We ran r²SCAN-D4//ωB97X-D3(BJ) on the gas-phase dissociative electron attachment e⁻ + SiMe3(NHSiMe3) → SiMe3⁻ + NHSiMe3 (remark: not checked against measurements) and found that its thermodynamic energy threshold E$_{thr}$ at 0 K is 3.94 eV. We ran HSE06 hybrid DFT on C$_\text{i}$ in 2H-MoSe$_2$ (Δμ$_i$ = 0 for all elements, relative to the elemental phases) (remark: a lower state may be missing; not checked against measurements) and found that its midgap formation energy is 3.78 eV, its q minimizing the formation energy E$_f$(q) at E$_F$ = E$_g$/2 above the VBM is 0.00 e, its defect formation energy ΔH$_D$,q (q = 0, E$_F$ = E$_V$) is 3.78 eV, its defect formation energy ΔH$_D$,q (q = -1, E$_F$ = E$_V$) is 4.62 eV and its defect formation energy ΔH$_D$,q (q = -2, E$_F$ = E$_V$) is 5.71 eV. We ran HSE06 on r²SCAN geometries on an O atom (neighbours Zn at 1.99 Å (which has 4 O), In at 2.15 Å (6 O), In at 2.20 Å (5 O), In at 2.31 Å (6 O); 2.74 Å from the defect) at an O vacancy holding two H (charge +1; as two H on metals; the missing O was bonded to 4 In and 1 Zn; nearest metals Zn at 1.9 Å, In at 2.4 Å, In at 2.6 Å, In at 2.8 Å and In at 2.8 Å) in amorphous In-Zn-O with In:Zn = 5:1 (remark: a learned potential made the glass; the structure isn't a minimum in HSE06; this form is never the stable one in HSE06) and found that its integrated s spin density within the atom's PAW sphere is 0.002 electrons and its n$_p$↑ − n$_p$↓ within the atomic PAW sphere is 0.047 electrons. When CH$_3$CH$_2$CH$_2$CH$_3$* → CH$_3$CH$_2$CH$_2$CH$_2$* + H* on Ir(211) is calculated with RPBE//rev-vdW-DF2 (remark: the reactant is unbound in this method, so this means little), the activation energy (E$_a$) relative to the adsorbed reactant state is 0.47 eV. When the gas-phase ion-pair formation e⁻ + SiPhCl2 → SiPhCl⁺ + Cl⁻ + e⁻ is calculated with ωB97M-V//ωB97X-D3(BJ) (remark: not checked against measurements), the thermodynamic energy threshold E$_{thr}$ at 0 K is 7.80 eV. When a Zn atom (bonded to 4 O; 2.99 Å from the defect) at an O vacancy holding one H (charge +1; as H on metal; the missing O was bonded to 2 In and 1 Zn; nearest metals In at 1.9 Å, In at 2.0 Å, In at 3.2 Å, Zn at 3.4 Å and In at 3.4 Å) in low-density amorphous InGaZnO$_4$ (5.53 g/cm³) is calculated with HSE06 on r²SCAN geometries (remark: such values missed their lab check; a learned potential made the glass; includes a lasting rearrangement of the glass), the ⁶⁷Zn NQCC (C_Q) is -13.6 MHz. We ran HSE06 hybrid DFT on interstitial H near the interface of amorphous Al2O3 on β-Ga2O3(-201) (0.0 Å into the β-Ga2O3 from interface 2, bonded to 1 O at charge +1, bonded to 1 Ga at charge -1) (remark: one site in one model; its depth differs with its charge; this method missed its lab check; includes rebonding) and found that its mass-weighted atomic displacement on charge capture or emission, ΔQ (+1/-1) is 6.3 amu^½ Å. We ran HISS on As on Si's site next to a vacancy of Si in diamond cubic Si (Fd-3m) (net spin 1 μB at charge 0 and 0 μB at charge -1) (remark: the spin is unsure; other motions may carry the capture; the carrier moves to other atoms on the way, and a lower barrier may exist; such barriers missed their lab check, and real ones can be far lower) and found that its Marcus barrier for valence-band hole capture by the -1 charge state is 0.49 eV. When the acidic hydrolysis of Si(NH$_2$)(OH)$_2$-OSiH$_3$ (a SiON cluster model) at the Si-O bond by H$_3$O⁺ in aqueous solution (associative pathway, 3 additional explicit waters, etchant concentration 1 mol/L) is calculated with PBE0-D3(BJ)/SMD//B3LYP-D4 (remark: this method missed its lab check; in ωB97M-V/SMD it lies below a neighboring minimum, so is no barrier from that side), the ΔG of TS2 vs. separated reactants (H transfer, 25 °C) is -4.0 kJ mol⁻¹. We ran RPBE on r²SCAN geometries on vacancy-mediated Ru diffusion in N1 Nb2 (P$\bar{3}$1m, no. 162) (on the Nb sublattice, in a pair with one Nb vacancy) (remark: the same calculation in r2SCAN missed its lab check; a structure wasn't relaxed in its final electronic state) and found that its E$_a$ for diffusion at constant c$_v$ is 2.31 eV. When the gas-phase reaction Hf(MeCp)2Me(OMe) + H2O → Hf(MeCp)Me(OH)(OMe) + MeCpH is calculated with ωB97M(2)//PBE0-D3(BJ) (remark: not checked against measurements; the barrier from the reactants' complex may be much higher), the single-step enthalpy of the transition state relative to separated reactants at 298 K is 90.0 kJ mol⁻¹. We ran RPBE//rev-vdW-DF2 on atomic H adsorbed on Ru(0001) precovered with 1.9 chd per nm² (1.59 nm² cell, chd: 1,3-cyclohexadiene) (remark: the same calculation in rev-vdW-DF2 missed its lab check on clean surfaces; the clean surface's cell may differ in width) and found that its change in adsorbate binding energy from the clean surface (positive = weakened, negative = strengthened) is -0.04 eV. We ran r2SCAN meta-GGA on an O atom (bonded to 2 Ga and 2 Zn; 2.99 Å from the defect) at an O vacancy holding one H (charge -1; as H on metal; the missing O was bonded to 1 In, 1 Ga and 1 Zn; nearest metals Zn at 1.5 Å, Ga at 1.6 Å, In at 2.4 Å, Ga at 3.1 Å and Zn at 3.3 Å) in amorphous 1:3:2 indium-gallium-zinc oxide (remark: not checked against measurements; a learned potential made the glass; the structure isn't a minimum in HSE06; metals trap two of the electrons, and in HSE06 such forms are almost never as stable as charge +1; without the cell's charged background, about 0.2 eV higher per unit of positive charge; with the core hole its sign may differ) and found that its initial-state oxygen 1s core-electron binding energy minus its mean value in the film without defects is 0.42 eV and its initial-state ΔBE(O 1s) vs. the same atom without the defect is -0.18 eV. When a free-standing 0.62 nm thick (111) film of Cu (Fm-3m) (3 atomic layers, with 9 Cl atoms/nm² adsorbed in an ordered layer on the top face) is calculated with PBEsol on rescaled r²SCAN geometries, the N(E$_F$) per atom of the conductor is 0.332 states/(eV atom). When Li$_\text{Hf}$ in monoclinic HfO$_2$ is calculated with DD-RSH-CAM, the highest stable charge state is 1 e and the lower limit of the stable charge states is -3 e. When an In atom (bonded to 5 O; 3.68 Å from the defect) at an O vacancy (charge 0; the missing O was bonded to 3 In and 1 Zn; nearest metals Zn at 1.9 Å, In at 2.0 Å, In at 2.1 Å, In at 2.3 Å and In at 3.7 Å) in amorphous 4:1:1 indium-gallium-zinc oxide is calculated with HSE06 on r²SCAN geometries (remark: such values missed their lab check, which had only other elements; a learned potential made the glass; it may ionize in a larger cell), the ¹¹⁵In quadrupolar coupling constant C_Q is -218 MHz.